NaPdO6I in P312
functional: HSE06
theoretical lowest direct bandgap: 3.402 eV

ZnCd5S5Se in P2
functional: HSE06
formation energy from the elements: -0.80 eV per atom

ordered MoSSe0.5Te0.5, freestanding sheet
functional: LDA
remark: doubtful
E_vac − E_VBM: 5.23 eV

Sc5As3 in P63/mcm, neutral scandium vacancy defect (Vac_{Sc}) (15-fold site), 48-atom cell, Sc-rich growth conditions
functional: LDA
remark: doubtful: it includes the strain energy of another functional's geometry
ΔE_f: 2.61 eV

FrNa2AsS4(100) slab in I-42m, t_film = 7.2 Å
functional: HISS
E_vac − E_VBM: 6.54 eV

ordered GaAs0.8Sb0.2 in I-4, neutral gallium-on-antimony antisite defect (Ga_{Sb}), pure-element reservoirs, 40-atom supercell
functional: PBEsol
remark: doubtful
ΔE_f: 1.32 eV

ordered Sn1.5Si1.5N4 in C2, gallium replacing silicon (Ga_{Si}) (site 2 of 2), site fraction 1/6
functional: r2SCAN+rVV10
remark: doubtful: it includes the strain energy of another functional's geometry
energy of substitution: 2.26 eV

ordered In0.5Ga0.5P0.25Sb0.75(11-20) slab in P3m1, t_film = 4.3 Å
functional: PET-OMat-S (machine-learned potential)
E_surf: 0.32 J m⁻²

NiPtF6 in R-3, neutral nickel vacancy defect (Vac_{Ni}), pure-element reservoirs, 32-atom supercell
functional: PBEsol
remark: doubtful
ΔE_f: 4.25 eV

Pb2Bi2S5 in P-3m1, freestanding sheet, 1L
functional: r2SCAN+rVV10
formation energy from the elements: -0.55 eV per atom

platinum digermanide(110) slab in Pnnm, t_film = 12.7 Å
functional: HSE06
remark: doubtful: it includes the strain energy of another functional's geometry
E_surf: 0.94 J m⁻²

W4Rh5Zn in P4/mmm
functional: PBEsol
atomic volume: 14.2 Å³/atom

OsOCl2 in Immm
functional: LDA
N(E) within ~0.4 eV of E_F: 0.206 states/eV per atom

Cd2HgSSe2 in Cmc21
functional: PET-MAD-S 1.6 (machine-learned potential)
atomic volume: 27.9 Å³/atom

Y2H2ClI3 in P3m1, selenium replacing chlorine (Se_{Cl}), site fraction 1/4
functional: HSE06+D3(BJ)
remark: doubtful: the cell isn't fully relaxed
energy of substitution: 2.98 eV

CaScCu2Ga2(11-20) slab in P-3m1, t_film = 4.3 Å
functional: PBEsol
N(E) within ~0.2 eV of E_F: 0.680 states/eV per atom

Cu2AgInTiSe4 in P-42m
functional: M06-SX
CBM effective mass: 0.78 mₑ

Cd3Se2Te in Imm2, (010) surface, 13.2 Å film
functional: MACE-MPA-0 (machine-learned potential)
E_surf: 0.25 J m⁻²

Hg2InSe(110) slab in C2/m, t_film = 7.8 Å
functional: HSE06
E_vac − E_VBM: 4.86 eV

YMn2B2 in I4/mmm
functional: r2SCAN
remark: doubtful: it includes the strain energy of another functional's geometry
formation energy from the elements: -0.30 eV per atom

NbMo2Pt in Ama2
functional: PBEsol
N(E) within ~0.2 eV of E_F: 1.194 states/eV per atom
arithmetic mean of the Voigt and Reuss shear moduli: 97.01 GPa
VRH-averaged elastic modulus E: 259.1 GPa
Poisson's ratio from the Hill-averaged bulk and shear moduli: 0.335
longitudinal sound velocity v_l (polycrystalline): 5.567 km/s
speed of sound (shear waves, polycrystal): 2.772 km/s

tantalum(IV) selenide in R-3m, freestanding sheet, 1L
functional: vdW-DF2
cleavage energy E_cl: 0.28 J m⁻²

NpSi(001) slab in Cmcm, t_film = 13.6 Å
functional: HSE06
N(E) within ~0.2 eV of E_F: 0.702 states/eV per atom

Zr2NiSi3 in Fmmm, titanium replacing zirconium (Ti_{Zr}) (next to 2 Ni and 10 Si), site fraction 1/8
functional: r2SCAN
N(E) within ~0.4 eV of E_F: 0.285 states/eV per atom

ordered Cd0.8Hg0.2S0.4Se0.6 in P1
functional: HSE06
theoretical largest energy gap near the Fermi level: 1.315 eV
theoretical gap between the highest occupied and lowest unoccupied levels: 1.315 eV

Ag2GeS3(010) slab in Cc, t_film = 6.0 Å
functional: HSE06
E_surf: 0.35 J m⁻²

ordered MgMo0.5W0.5N2 in C2/m
functional: SevenNet-0 (machine-learned potential)
formation energy from the elements: -0.80 eV per atom

BaNiGe(001) slab in Cmce, t_film = 11.6 Å
functional: r2SCAN
N(E) within ~0.2 eV of E_F: 0.908 states/eV per atom

GaAlBSb3 in Cm
functional: WC
theoretical band gap: 0.17 eV

Ba2Pt2Al in R-3m
functional: r2SCAN+SOC
theoretical band gap: 0.00 eV

ordered W0.5Mo0.5SSe in Pmc21, freestanding sheet, N = 2 layers
functional: r2SCAN+rVV10
reciprocal of the direction-averaged inverse hole effective mass: 1.240 mₑ

LiAg3I4 in I-42m, neutral iodine self-interstitial (I_{i}), pure-element reservoirs, 32-atom supercell
functional: optB88-vdW
remark: doubtful: it includes the strain energy of another functional's geometry
ΔE_f: 0.80 eV